{"compound": "freestanding (110)-oriented film of GeO2 in the α-PbO2 structure (Pbcn, 4 cation layers thick)", "system": "Miller indices referred to a 4.3 × 5.3 × 4.8 Å cell, 2 HF adsorbed per 33 Å² surface cell on each side", "method": "r2SCAN+rVV10", "remark": "not checked against measurements", "mean bond length of F bound to 1 cation (at the surface) [Å]": 1.77, "mean Bader charge of F bound to 1 cation (at the surface) [e]": -0.73, "mean bond length of O bound to 3 cations (at the surface) [Å]": 1.89, "mean Bader charge of O bound to 3 cations (at the surface) [e]": -1.29, "mean bond length of OH bound to 2 cations (at the surface) [Å]": 1.91, "mean Bader charge of OH bound to 2 cations (at the surface) [e]": -0.59}